First-principles data

[rev-vdW-DF2] interstitial N in the Ir(111) subsurface, nitrogen overlayer of 5.2 atoms/nm² (3 per cell), most loosely bound atom at its most stable interstitial site within a depth of 2.15 Å, others left adsorbed: height of the nitrogen atom over the uppermost atoms of the pristine surface = -0.44 Å, N–Ir nearest-neighbour distance = 1.92 Å, minimum separation between this N and the remaining N adatoms = 3.43 Å, atoms-in-molecules (AIM) charge of nitrogen = -0.81 e
[rev-vdW-DF2] single N_Ru defect on a site 0.8 Å under the stepped (10-15) surface of Ru, nitrogen relaxes away from the ideal site (remark: metastable, as a structure with a displaced host atom lies over 1 eV lower): height of the nitrogen atom over the uppermost atoms of the pristine surface = 0.57 Å, displacement Δr of N from its nominal lattice site = 2.20 Å, N–Ru nearest-neighbour distance = 1.79 Å, atoms-in-molecules (AIM) charge of nitrogen = -0.74 e, maximum host-atom displacement Δr_max = 0.18 Å
[rev-vdW-DF2] substitutional N at the Ti site 2.8 Å below the Si/Ti-terminated C54-TiSi2(131) surface, a < b < c setting, N relaxes off-site: height of the nitrogen atom over the uppermost atoms of the pristine surface = -2.46 Å, displacement Δr of N from its nominal lattice site = 1.47 Å, N–Si nearest-neighbour distance = 1.77 Å, N–Ti nearest-neighbour distance = 1.97 Å, atoms-in-molecules (AIM) charge of nitrogen = -1.94 e, maximum host-atom displacement Δr_max = 0.44 Å
[rev-vdW-DF2] transition state for diffusion of N into the stepped Mo(321) surface, N coverage 1.8 × 10¹⁴ cm⁻², lowest-energy adsorption site ↔ lowest-energy subsurface site no deeper than 2.15 Å: height of the nitrogen atom over the uppermost atoms of the pristine surface = -2.28 Å, N–Mo nearest-neighbour distance = 1.93 Å, atoms-in-molecules (AIM) charge of nitrogen = -1.32 e
[rev-vdW-DF2] substitutional N impurity at a lattice site 5.2 Å beneath the (110) surface of Rh, nitrogen relaxes away from the ideal site: height of the nitrogen atom over the uppermost atoms of the pristine surface = -3.95 Å, displacement Δr of N from its nominal lattice site = 1.82 Å, N–Rh nearest-neighbour distance = 1.96 Å, atoms-in-molecules (AIM) charge of nitrogen = -0.77 e, maximum host-atom displacement Δr_max = 0.10 Å
[rev-vdW-DF2] N occupying a single Si vacancy 2.6 Å below the MnP-type RhSi(011) surface with Si termination, off-site relaxation of N, indices for a cell with b < a < c (remark: a whole plane shifted sideways, so it may depend on the slab's size): height of the nitrogen atom over the uppermost atoms of the pristine surface = -2.40 Å, displacement Δr of N from its nominal lattice site = 0.88 Å, N–Rh nearest-neighbour distance = 1.96 Å, atoms-in-molecules (AIM) charge of nitrogen = -0.73 e, maximum host-atom displacement Δr_max = 1.06 Å